| Crystal | Symmetry | Theory | Remark | Energy of mixing from CdPtSi and CdPtGe in the Pnma structure [meV/atom] |
|---|---|---|---|---|
| Pt4Cd4Si3Ge | Pm | WC | doubtful: it includes the strain energy of another functional's geometry | -0.158 |